Computed values

When InAs (indium(III) arsenide) (F-43m, no. 216) (in biaxial tension in (100), equal strains in the plane, free along its normal) is calculated with r²SCAN, the initial biaxial modulus is 78 GPa.
When GaSb (gallium antimonide) (F-43m, no. 216) (in biaxial tension in (110), equal strains in the plane, free along its normal) is calculated with r²SCAN, the initial biaxial modulus is 117 GPa.